Simulation summary

Crystal & Symmetry & Case & Method & Remark & Result \\
\hline
RhPt$_{8}$ & No. 139 & - & vdW-DF-cx & - & electronic DOS in a window of about ±0.2 eV centered on the Fermi energy 1.902 states/eV per atom \\
Rb$_{2}$TaBr$_{6}$ & No. 225 & - & LDA & - & electronic DOS in a window of about ±0.2 eV centered on the Fermi energy 0.975 states/eV per atom \\
NbCu$_{2}$ & No. 139 & fixed MoCu$_{2}$ cell & HSE06 & - & electronic DOS in a window of about ±0.2 eV centered on the Fermi energy 0.508 states/eV per atom; mean Fermi velocity ⟨v$_{F}$⟩ 6.814 10⁵ m/s; G$_{Hill}$ 45.60 GPa; Young's modulus (Voigt–Reuss–Hill average) 127.2 GPa; C11 326.6 GPa; C12 139.3 GPa \\
Sc$_{6}$RuSe$_{2}$ & No. 189 & - & SCAN & - & electronic DOS in a window of about ±0.2 eV centered on the Fermi energy 0.919 states/eV per atom \\
MgRhSi$_{2}$ & No. 11 & - & HSEsol & - & electronic DOS in a window of about ±0.2 eV centered on the Fermi energy 0.248 states/eV per atom \\
Hg$_{2}$Sn$_{2}$STe$_{3}$ & No. 47 & fixed Pb$_{2}$Sn$_{2}$STe$_{3}$ cell & r2SCAN & - & electronic DOS in a window of about ±0.2 eV centered on the Fermi energy 0.374 states/eV per atom \\
Ta$_{2}$WS$_{2}$Se$_{4}$ & No. 156 & - & LDA & - & electronic DOS in a window of about ±0.2 eV centered on the Fermi energy 0.543 states/eV per atom \\
PdAuSb2 & P-3m1 & at 2 GPa & HSE06 & - & electronic DOS in a window of about ±0.2 eV centered on the Fermi energy 0.323 states/eV per atom; mean Fermi velocity ⟨v$_{F}$⟩ 9.117 10⁵ m/s \\
TaTi$_{3}$P$_{2}$ & No. 107 & - & r2SCAN & doubtful: the average over energy may be far from the value at the Fermi level itself, and can even change the other way & electronic DOS in a window of about ±0.2 eV centered on the Fermi energy 0.534 states/eV per atom \\
Co3AgSn3 & Cm & - & AM05 & - & electronic DOS in a window of about ±0.2 eV centered on the Fermi energy 1.011 states/eV per atom; spin polarisation of the electronic states near the Fermi level -16.76 %; maximum local spin moment 0.643 μB \\
LaZnGe & No. 194 & - & OFR2 & - & electronic DOS in a window of about ±0.2 eV centered on the Fermi energy 0.652 states/eV per atom \\
Ca6Pt2Au & P-31m & - & PBEsol & - & electronic DOS in a window of about ±0.2 eV centered on the Fermi energy 0.565 states/eV per atom \\
CuGePSe & No. 160 & - & LDA & - & electronic DOS in a window of about ±0.2 eV centered on the Fermi energy 0.182 states/eV per atom; mean Fermi velocity ⟨v$_{F}$⟩ 4.115 10⁵ m/s \\
CuZr & Pm-3m & - & AM05 & - & electronic DOS in a window of about ±0.2 eV centered on the Fermi energy 1.402 states/eV per atom; mean Fermi velocity ⟨v$_{F}$⟩ 2.953 10⁵ m/s \\
Al$_{4}$MnCu & No. 123 & - & r2SCAN & - & electronic DOS in a window of about ±0.2 eV centered on the Fermi energy 0.231 states/eV per atom \\
PuZn2 & P6/mmm & - & HSE06 & - & electronic DOS in a window of about ±0.2 eV centered on the Fermi energy 0.403 states/eV per atom; spin polarisation of the electronic states near the Fermi level 22.36 %; maximum local spin moment 5.133 μB \\
MnFeB$_{8}$ & No. 10 & - & LDA & - & electronic DOS in a window of about ±0.2 eV centered on the Fermi energy 0.220 states/eV per atom; spin polarisation of the electronic states near the Fermi level -7.16 %; maximum local spin moment 0.476 μB \\
Ag$_{3}$Au$_{3}$O$_{4}$ & No. 166 & under uniaxial strain of +2.4% in the [0001] direction & PBEsol & - & electronic DOS in a window of about ±0.2 eV centered on the Fermi energy 0.709 states/eV per atom; energy relative to the unstrained structure 1.422 meV per atom; uniaxial stress (tension positive) 1.301 GPa \\
Pu2Pt2Sn & P4/mbm & - & PBEsol+SOC & - & electronic DOS in a window of about ±0.2 eV centered on the Fermi energy 2.538 states/eV per atom; maximum local spin moment 4.517 μB; magnitude of the largest atomic orbital magnetic moment 2.585 μB \\
4H-Ag & - & under uniaxial strain of +1% in the [11$\bar{2}$0] direction & PBEsol & - & electronic DOS in a window of about ±0.2 eV centered on the Fermi energy 0.271 states/eV per atom; mean Fermi velocity ⟨v$_{F}$⟩ 13.67 10⁵ m/s; energy relative to the unstrained structure 0.207 meV per atom; uniaxial stress (tension positive) 0.602 GPa \\
CuPt-ordered InAs$_{0.5}$Sb$_{0.5}$ & - & - & r2SCAN+D3(BJ) & - & electronic DOS in a window of about ±0.2 eV centered on the Fermi energy 0.024 states/eV per atom \\
Sr$_{2}$CdGeN & No. 11 & fixed Sr$_{2}$ZnGeN cell & r2SCAN & - & electronic DOS in a window of about ±0.2 eV centered on the Fermi energy 0.412 states/eV per atom; G$_{Hill}$ 28.23 GPa; Young's modulus (Voigt–Reuss–Hill average) 74.10 GPa; Voigt-Reuss-Hill Poisson ratio ν$_{VRH}$ 0.312; isotropic aggregate V$_{P}$ 4.399 km s⁻¹; transverse elastic wave velocity in the polycrystal 2.298 km s⁻¹ \\
TiSi & P4/mmm & on the lattice of TiAl & HSE06 & doubtful & electronic DOS in a window of about ±0.2 eV centered on the Fermi energy 0.369 states/eV per atom \\
HfPd2In & P4/mmm & -1.5% uniaxial strain along [100] & HSEsol & - & electronic DOS in a window of about ±0.2 eV centered on the Fermi energy 0.344 states/eV per atom; mean Fermi velocity ⟨v$_{F}$⟩ 5.415 10⁵ m/s; energy relative to the unstrained structure 0.820 meV per atom; uniaxial stress (tension positive) -1.373 GPa \\
HfPd$_{4}$Al$_{3}$ & No. 166 & biaxial ε$_{∥}$ = -3%, (0001) plane & HSE06 & - & electronic DOS in a window of about ±0.2 eV centered on the Fermi energy 0.411 states/eV per atom \\
ReFeCoGe & No. 216 & - & HSE06 & - & electronic DOS in a window of about ±0.2 eV centered on the Fermi energy 0.245 states/eV per atom; spin polarisation of the electronic states near the Fermi level 83.78 %; maximum local spin moment 2.028 μB \\
Au$_{5}$Zn$_{3}$ & No. 123 & (001) biaxial strain, ε$_{∥}$ = +1.5%, ε$_{⊥}$ = 0 & r2SCAN & - & electronic DOS in a window of about ±0.2 eV centered on the Fermi energy 0.229 states/eV per atom; energy relative to the unstrained structure 5.735 meV per atom; ⟨σ$_{∥}$⟩ (tension positive) 3.703 GPa \\
Nb$_{2}$PtAl$_{3}$ & No. 166 & - & HSE06 & - & electronic DOS in a window of about ±0.2 eV centered on the Fermi energy 0.377 states/eV per atom \\
NbNi3 & Pmmn & -3% uniaxial strain along [100] & r2SCAN+rVV10 & - & electronic DOS in a window of about ±0.2 eV centered on the Fermi energy 0.610 states/eV per atom; energy relative to the unstrained structure 10.77 meV per atom; uniaxial stress (tension positive) -9.583 GPa \\
Hf6ZnBi2 & P-62m & - & r2SCAN+SOC & - & electronic DOS in a window of about ±0.2 eV centered on the Fermi energy 0.431 states/eV per atom \\
Pt2Pd5 & C2/m & +2% biaxial strain in the (001) plane, other dimensions held & PBEsol & - & electronic DOS in a window of about ±0.2 eV centered on the Fermi energy 2.050 states/eV per atom; energy relative to the unstrained structure 17.02 meV per atom; ⟨σ$_{∥}$⟩ (tension positive) 8.743 GPa \\
Ag3SCl2 & Immm & - & vdW-DF-cx & - & electronic DOS in a window of about ±0.2 eV centered on the Fermi energy 0.434 states/eV per atom \\